Calculated properties

Crystal; Symmetry; Case; Theory; Remark; Result
LiBiI4 (1 1 0); #74; 12.5 Å slab; SCAN; -; electron affinity 4.42 eV
tantalum nitride (TaN); -; (11-20) thin film, thickness ≈ 10 Å, Nb substituted for the outermost Ta; PBE; -; density of states within about 0.2 eV of the Fermi energy 0.442 states/eV per atom
θ-Al2O3; C2/m; neutral O vacancy (site 3 of 3), 30-atom cell, O-rich; MACE-MPA-0 (machine-learned potential); -; energy of formation 7.46 eV
NaYBi (1 0 0); #139; 9.6 Å slab; PBEsol; -; γ_surf 0.65 J/m^2
Fe2Ni2AuCu; #6; Zn_Au defect, 16.7% Zn-doped; PBE; -; "unit-cell edge length a 4.466 Å; lattice constant b 2.630 Å; c-axis lattice parameter 6.416 Å; avg. dopant–NN distance (12 neighbors) 2.618 Å; change in average atomic volume -1.284 %"
ordered Al0.5Ga0.5P0.25Sb0.75; #38; -; PBEsol; -; "polycrystalline longitudinal sound velocity 4.699 km s⁻¹; S-wave velocity of the polycrystalline material 2.660 km s⁻¹; Debye temperature ΘD from the average sound velocity 295.0 K"
ZrSi2GeO8; #10; -; MACE-MPA-0 (machine-learned potential); -; "VRH shear modulus G 139.7 GPa; Hill-averaged Young's modulus 350.1 GPa; ω_max(Γ) of the simulation cell 839.1 1/cm; enthalpy of mixing ΔH_mix from the P2/m end members ZrGe3O8 and ZrSi3O8 2.931 meV atom⁻¹"
TaNbSi; -; (11-20) thin film, thickness ≈ 8 Å, C substituted for the outermost Si; PBE; -; "⟨dNN⟩ 2.260 Å; z_max − z_min of the atomic positions 6.522 Å; first-neighbor distance from a substitutional site to the film's host atoms 2.117 Å"
Pb3SnO4; #6; 2D sheet, number of layers: 2; vdW-DF-C09; doubtful; electron affinity 3.25 eV
InGa2Al3N6; #156; neutral In_Al defect (site 1 of 3), 36-atom simulation cell, with respect to the elemental phases; PBEsol; -; energy of formation 3.09 eV
AuCuSb2 (10-10); #164; 11.1 Å slab; r²SCAN; -; workfunction 4.49 eV
PbSi3Ge4; #6; Bi_Si defect (next to 2 Ge, 1 Pb and 1 Si), 16.7% Bi-doped; PBE; -; "unit-cell edge length a 7.298 Å; lattice constant b 4.168 Å; c-axis lattice parameter 7.228 Å; avg. dopant–NN distance (4 neighbors) 2.813 Å; change in average atomic volume 5.321 %"